DFT results

La<sub>4</sub>PdNiO<sub>8</sub> (C2/m, No. 12), at 3 GPa; r²SCAN+rVV10 (remark: not the ground state); net magnetic moment μ: 0.14 μ_B/atom
AgNi<sub>2</sub>Sb (R-3m, No. 166), at 4.5 GPa; r²SCAN; cell length a: 4.298 angstrom; length of lattice vector c: 21.69 angstrom; calculated density: 9.964 g cm⁻³; avg. NN distance r<sub>NN</sub>: 2.543 angstrom
SbFeO<sub>3</sub> (R3c, No. 161), +1% biaxial strain in the (0001) plane; GGA-PBEsol; cell length a: 5.615 angstrom; length of lattice vector c: 13.80 angstrom; calculated density: 5.964 g cm⁻³; avg. NN distance r<sub>NN</sub>: 1.955 angstrom; shortest Fe–X distance (X in the first shell): 1.924 angstrom; maximum distance from Fe to its first-shell neighbors: 2.158 angstrom
SiSn (Fm-3m, No. 225); GGA-PBE; calculated density: 5.397 g cm⁻³; avg. NN distance r<sub>NN</sub>: 2.827 angstrom; cell length a: 5.653 angstrom; minimum nearest-neighbour distance for Sn: 2.827 angstrom
SnTi<sub>2</sub>MoS<sub>8</sub> (P3m1, No. 156); PBE+D3(BJ); computed E<sub>g</sub>: 0.00 eV
Y<sub>3</sub>GeN<sub>3</sub>O<sub>2</sub> (Fmm2, No. 42); r²SCAN; V/N: 12.6 Å3/atom
Si<sub>5</sub>CGe<sub>4</sub> (R3m, No. 160), +1% biaxial strain in the (0001) plane; GGA-PBE; N(E) within ~0.2 eV of E<sub>F</sub>: 0.066 states/eV per atom; strain energy per atom: 2.219 meV atom⁻¹; average in-plane stress (tensile positive): 1.812 GPa
ZrWC (P3m1, No. 156); PET-OMat-S (machine-learned potential); VRH shear modulus G: 88.78 GPa; Hill Young's modulus E<sub>H</sub>: 232.7 GPa; single-crystal elastic constant C11: 372.4 GPa; single-crystal elastic constant C12: 112.7 GPa; single-crystal elastic constant C13: 125.9 GPa; single-crystal elastic constant C33: 368.3 GPa
CuAu-ordered AlGaAs<sub>2</sub> (P-4m2, No. 115), +1% uniaxial strain along [100], other dimensions held; r²SCAN; strain energy per atom: 1.006 meV atom⁻¹; σ<sub>uniaxial</sub> (tensile > 0): 1.403 GPa
Al<sub>3</sub>PAs<sub>2</sub> (Imm2, No. 44); GGA-PBEsol; cell length a: 3.966 angstrom; cell length b: 11.89 angstrom; length of lattice vector c: 5.601 angstrom; calculated density: 3.292 g cm⁻³; avg. NN distance r<sub>NN</sub>: 2.400 angstrom; shortest Al–X distance (X in the first shell): 2.372 angstrom
Pb<sub>2</sub>HfSnO<sub>6</sub> (Pmm2, No. 25); GGA-PBE; CBM effective mass: 0.43 m₀
lead(II) oxide (Pmn2<sub>1</sub>, No. 31), +1.6% biaxial strain in the (010) plane, other dimensions held; LDA (remark: doubtful); lowest optical phonon frequency at Γ (imaginary shown as negative): 48.53 cm⁻¹
YPt<sub>2</sub>InP (P4/nmm, No. 129); GGA-PBEsol (remark: without LO-TO splitting); ω<sub>max</sub>(Γ): 349 cm⁻¹
Pb4S2SeTe (Pm), +1.5% biaxial strain in the (100) plane; LDA (remark: doubtful: the gap is so narrow that the bands may be crossed or inverted); computed E<sub>g</sub>: 0.11 eV
Sr<sub>2</sub>TiFeO<sub>6</sub> (P4/mmm, No. 123); GGA-PBE; net magnetic moment μ: 0.33 μ_B/atom
ThFe<sub>2</sub> (Fd-3m, No. 227), on the lattice of ThOs2; r²SCAN (remark: doubtful); speed of sound (longitudinal, polycrystalline): 3.520 km/s; S-wave velocity of the polycrystalline material: 2.030 km/s; Debye temperature from elastic constants: 251.6 K
Ba<sub>3</sub>Si<sub>2</sub> (P4<sub>3</sub>2<sub>1</sub>2, No. 96); PBE+D3; computed E<sub>g</sub>: 0.44 eV
tantalum tetratelluride (P4/mcc, No. 124); r²SCAN; isotropic Poisson ratio (VRH): 0.243; speed of sound (longitudinal, polycrystalline): 3.025 km/s; S-wave velocity of the polycrystalline material: 1.762 km/s; Debye temperature from elastic constants: 186.5 K
CrTiCN (Cm, No. 8); revTPSS (remark: doubtful: it includes the strain energy of another functional's geometry); ΔH<sub>f</sub>: -0.83 eV atom⁻¹
MnFe2CoGe2 (P3m1); GGA-PBE (remark: doubtful: it includes the strain energy of another functional's geometry); ΔH<sub>f</sub>: -0.04 eV atom⁻¹
InAlO<sub>3</sub> (R32, No. 155); r²SCAN; ΔH<sub>f</sub>: -2.48 eV atom⁻¹
boron antimonide (F-43m, No. 216); r²SCAN; V/N: 18.1 Å3/atom
GaSiGe<sub>2</sub> (P1, No. 1), P1 order with 62% unlike pairs; MACE-MPA-0 (machine-learned potential); VRH shear modulus G: 16.89 GPa; Hill Young's modulus E<sub>H</sub>: 46.03 GPa; highest phonon frequency at q = 0 for the cell used in the calculation: 261.2 cm⁻¹; energy per atom referenced to the P2 atomic arrangement: -10.28 meV atom⁻¹
Mg<sub>3</sub>Zn<sub>5</sub>O<sub>8</sub> (Cm, No. 8), -2.25% biaxial strain in the (100) plane; GGA-PBEsol; CBM effective mass: 0.23 m₀